First-principles data

compound & space group & functional & formation energy [eV/atom] \\
\hline
CsSbF6 & F-43m & DFT-HSE06 & -2.6 \\
orthorhombic Mo2MnB4 & No. 71 & DFT-r2SCAN & -0.4 \\
CeRhAl4Si2 & P4/mmm & DFT-r2SCAN & -0.7 \\
monoclinic Li3TaO4 & No. 13 & DFT-r2SCAN & -2.7 \\
monoclinic ThTaO4Cl & No. 12 & DFT-r2SCAN & -3.3 \\
Bi2Mg2Si2O9 & Pbam & DFT-r2SCAN & -2.5 \\
orthorhombic Fe10Zn3Al3C2 & No. 25 & DFT-PBE & -0.1 \\
rhombohedral Mg5Pb & No. 166 & DFT-r2SCAN & 0.0 \\
V4BeGeC2 & P-6m2 & DFT-r2SCAN & -0.4 \\
rhombohedral Cs2OsO4F2 & No. 146 & DFT-r2SCAN & -1.8 \\
tetragonal Ti3Fe9Si4 & No. 123 & DFT-r2SCAN & -0.4 \\
orthorhombic CuMnCrO4 & No. 74 & r²SCAN+U & -1.8 \\
tetragonal TlBCl4 & No. 121 & DFT-r2SCAN & -1.2 \\
W2CoB2 & Immm & DFT-r2SCAN & -0.4 \\
Rb3NaBe2F8 & P-3m1 & DFT-r2SCAN & -3.3 \\
rhombohedral Au3TeI & No. 160 & r²SCAN+D4 & 0.1 \\